Computed values

DFT (PBEsol) gives the Ag-Rh-Co-Al compound Ag<sub>5</sub>RhCo<sub>6</sub>Al<sub>4</sub> in Fmm2 an average bond length from Ag to its 13 closest atoms of 2.793 Å.